crystal & system & functional & remark & result \\
\hline
the reaction Ti(CH3CH(CH2)CH3)(CH3)Cl2* → Ti(CH3C(CH2)CH3)(CH3)Cl2* + H* on Al-terminated γ-TiAl(110) & - & rev-vdW-DF2 & this method puts whole depositions too far uphill & reaction energy (each species adsorbed separately) 0.14 eV \\
the reaction CCC* → C2* + C* on Ru(0001) & - & RPBE//rev-vdW-DF2 & not checked against measurements & reaction energy (each species adsorbed separately) -0.23 eV \\
Si(110) with one H bonded to every outermost Si atom & etch step (*Si)SiF3 + F(g) → *Si• + SiF4(g) (F• breaking the last Si-Si back bond; once the site has reacted with 2 HF), 1.25 nm^2 surface supercell & r2SCAN+rVV10 & not checked against measurements & reaction energy (from the separated reactants to the separated products) -5.24 eV; reaction energy (from the separated reactants to the adsorbed products, before desorption) -5.48 eV; desorption energy of the gaseous product 0.24 eV \\
the reaction cyclo[C(O)CCHCHCHCHCHCH]* + O* → cyclo[C(O)CCCHCHCHCHCH]* + OH* on Cu(111) & - & r2SCAN+rVV10//rev-vdW-DF2 & not checked against measurements & reaction energy (each species adsorbed separately) 0.10 eV \\
a-SiO2 (4.1 OH/nm²) & reaction [C2F3O2]* + Hf(NMe2)4 → NMe2* + [C2F3O2]Hf(NMe2)3 (Hf(NMe2)4 = tetrakis(dimethylamido)hafnium) at a full inhibitor layer of CF3COOH (bound by CF3COOH + OH* → C2O2F3* + H2O; 3.4 per nm²), simulation cell cross-section 1.45 nm² & HSE06-D3(BJ)//r2SCAN+rVV10 & not checked against measurements; one patch of a glass that a learned potential made; the separated products may be too high; the slab has a lower form & reaction energy (from the separated reactants to the separated products) -1.11 eV \\
the reaction Al(CH3)Br* → Al(CH3)* + Br* on Mo(110) & - & r2SCAN+rVV10//rev-vdW-DF2 & this method puts whole depositions too far uphill; a bond is so stretched that an adsorbate may be little more than its pieces & reaction energy (each species adsorbed separately) -0.33 eV \\
*Al(CH3)2Cl2 → *Al(CH3)2Cl + *Cl on Al3Ti(110) (Al-terminated) & - & optB88-vdW//rev-vdW-DF2 & this method puts whole depositions too far uphill; an adsorbate has partly split & reaction energy (each species adsorbed separately) 0.26 eV \\
reaction Sc(N(CH3)2)* → Sc(CH3NCH2)* + H* on Al/Sc-terminated Al3Sc(111) & - & r2SCAN+rVV10//rev-vdW-DF2 & this method puts whole depositions too far uphill & reaction energy (each species adsorbed separately) 0.04 eV \\
dissociation of adsorbed SiH3SiH2SiH2 into adsorbed SiH3SiH2 and SiH2 on the Si-terminated NbSi2(10-12) surface & - & r2SCAN+rVV10//rev-vdW-DF2 & not checked against measurements & reaction energy (each species adsorbed separately) -0.63 eV \\
a-HfO2 (6.7 OH/nm²) & reaction O-H* + MoCl5 → O-MoCl4* + HCl at a full inhibitor layer of trimethoxy(propyl)silane (bound by Si(nPr)(OMe)3 + H* → SiC5H13O2* + CH4O; 2.5 per nm²), less one molecule per cell,, simulation cell cross-section 1.19 nm² & HSE06-D3(BJ)//r2SCAN+rVV10 & not checked against measurements; one patch of a glass that a learned potential made & reaction energy (from the separated reactants to the adsorbed products) -2.13 eV \\
amorphous Si3N4 with 4.3 NH2 and 4.3 NH per nm² & reaction NH2* + MeSO3H → O3SMe* + NH3 (MeSO3H = methanesulfonic acid), 1.16 nm² cell & rev-vdW-DF2//r2SCAN+rVV10 & not checked against measurements; its edge-sharing tetrahedra may be unusually reactive; one patch of a glass that a learned potential made; the slab has a lower form & reaction energy (from the separated reactants to the adsorbed products) -1.28 eV; reaction energy (from the separated reactants to the separated products) -0.96 eV; desorption energy of the gaseous product 0.32 eV \\
a-Al2O3 with chemisorbed Mo(NMe2)3 (OH: 7.2 nm⁻², bound through O, formed from Mo(NMe2)4 + O-H* with HNMe2 released) & reaction Mo(NMe2)3* + H2 → MoH(NMe2)2* + HNMe2, simulation cell cross-section 1.11 nm² & r2SCAN+rVV10 & not checked against measurements; a structure isn't fully relaxed; one patch of a glass that a learned potential made; the path was followed in a higher electronic state; the precursor's own reaction is doubtful; the slab has a lower form & reaction energy (from the separated reactants to the adsorbed products) -0.75 eV \\
bare RuO2(110) & reaction H2 → H* + H*, 1.18 nm² cell & r2SCAN+rVV10 & not checked against measurements; r2SCAN+rVV10's magnetism here may be an artefact & reaction energy (from the separated reactants to the adsorbed products) -1.10 eV \\
surface reaction Rh(CH3C(O)CHC(CH2)O)(CO)2* = Rh(CO)2* + CH3C(O)CHC(CH2)O* at Rh(211) & - & optB88-vdW//rev-vdW-DF2 & this method puts whole depositions too far uphill & reaction energy (each species adsorbed separately) -0.20 eV \\
clean TiN(100) & reaction Hf(NEtMe)4 → C12H31HfN4* + H* (by C-H scission, on the surface's metal atoms; Hf(NEtMe)4 = tetrakis(ethylmethylamido)hafnium), simulation cell cross-section 1.16 nm² & rev-vdW-DF2//r2SCAN+rVV10 & not checked against measurements & reaction energy (from the separated reactants to the adsorbed products) -1.71 eV \\
amorphous SiOCN with 11% H (modelled as Si40O40N18C10H14) & reaction Si-N + HCl → Si-Cl + H-N of one molecule with one Si-N bond, at one 1.72 Å bond picked for a low transition state, with the attacked Si bonded to 1 O and 3 N, and the leaving N to 1 H and 2 Si at angles of 116° and 116° to the bond & r2SCAN+rVV10 & this method missed its lab check on reaction energies; the glass is a bond-switching model; the attacked bond doesn't fully break & reaction energy (from the free gas and the empty glass, negative if favourable) -0.55 eV \\
the reaction Al(CH3CH(CH2)CH3)(Me-amd)* → Al(CH3CH(CH2)CH3)* + Me-amd* on Al-terminated θ-CuAl2(001) & Me-amd: N,N'-dimethylacetamidinate & optB88-vdW//rev-vdW-DF2 & this method puts whole depositions too far uphill & reaction energy (each species adsorbed separately) 0.25 eV \\
surface reaction CH3NH2_ads → CH3NH_ads + H_ads on NiAl(110), Al/Ni termination & - & r2SCAN+rVV10//rev-vdW-DF2 & not checked against measurements & reaction energy (each species adsorbed separately) 0.12 eV \\
Pt(111) with a terrace F coverage of 3.7 nm⁻² & etch step *PtF3 + *F → PtF4(g) (the Pt is an adatom, and takes F from the terrace), 1.07 nm^2 surface supercell & rev-vdW-DF2//r2SCAN+rVV10 & not checked against measurements; its electronic state is in doubt; the open-shell product is less sure & reaction energy (to the separated products) 2.10 eV; desorption energy of the gaseous product 2.07 eV; desorption energy of the gaseous product (from its lowest adsorbed form found) 2.31 eV \\
the reaction CH3OH* → CH2OH* + H* on W(110) & - & rev-vdW-DF2 & not checked against measurements & reaction energy (each species adsorbed separately) -0.60 eV \\
Al0.25Ga0.75N(0001)-(2×2):H with N adatoms & reaction Mg(C5H5)2(g) + H* → MgC5H5* + C5H6(g) (exchange with a surface group; the molecule's C atom bonds to the surface group's H atom, and the rest of the molecule stays on the surface) at a surface N adatom, periodic surface cell, 1.04 nm² & HSE06-D3(BJ)//r2SCAN+rVV10 & not checked against measurements; one random arrangement of the alloy & reaction energy (from the separated reactants to the separated products) 0.53 eV; reaction energy (from the separated reactants to the adsorbed products, before desorption) -0.25 eV; desorption energy of the gaseous product 0.78 eV \\
*SiI3 → *SiI2 + *I on Mo3Si(110) (Si-terminated) & - & rev-vdW-DF2 & not checked against measurements & reaction energy (each species adsorbed separately) -0.14 eV \\
surface reaction CH2CCH_ads → CHCCH_ads + H_ads on NiSi(111), Ni/Si termination & - & RPBE//rev-vdW-DF2 & not checked against measurements & reaction energy (each species adsorbed separately) 0.05 eV \\
the reaction CHCC* → CH* + C2* on Al/Ir-terminated IrAl(110) & - & RPBE//rev-vdW-DF2 & not checked against measurements & reaction energy (each species adsorbed separately) -0.27 eV \\
dissociation of adsorbed MoOCl2 into adsorbed MoOCl and Cl on Mo/N-terminated β-Mo2N(001) & - & r2SCAN+rVV10//rev-vdW-DF2 & this method puts whole depositions too far uphill & reaction energy (each species adsorbed separately) -0.56 eV \\
LaF3(0001) facet & ligand transfer F* + SiCl2(CH3)2 → Cl* + SiFCl(CH3)2, which hands Cl to a top La atom (originally bonded to 9 F), 1.33 nm^2 surface supercell & RPBE//r2SCAN+rVV10 & not checked against measurements; other bonds change too & reaction energy (from the separated reactants to the separated products) -0.30 eV; reaction energy (from the separated reactants to the adsorbed products, before desorption) -0.14 eV; desorption energy of the gaseous product -0.16 eV \\
PtCl(CO)* → PtCl* + CO* reaction on silicon-terminated PtSi(011) (axes b < a < c) & - & r2SCAN+rVV10//rev-vdW-DF2 & this method puts whole depositions too far uphill & reaction energy (each species adsorbed separately) 1.14 eV \\
otherwise unpassivated Si(001)-(2×1) & reaction H* + H* → H2(g) (recombinative desorption) at the two atoms of one dimer (Si-H and Ge-H), periodic surface cell, 2.36 nm² & rev-vdW-DF2//r2SCAN+rVV10 & not checked against measurements; other bonds change too; the surface rearranged as it relaxed & reaction energy (to the separated products) 1.33 eV; reaction energy (to the adsorbed products, before desorption) 1.25 eV; desorption energy of the gaseous product 0.07 eV \\
elementary step SiF2* + * → SiF* + F* on Ir(111) & - & optB88-vdW//rev-vdW-DF2 & not checked against measurements & reaction energy (each species adsorbed separately) 1.25 eV \\
the reaction CHCHCHCC* → CHCHCH* + C2* on Si-terminated hexagonal MoSi2(10-11) & - & rev-vdW-DF2 & not checked against measurements & reaction energy (each species adsorbed separately) 0.53 eV \\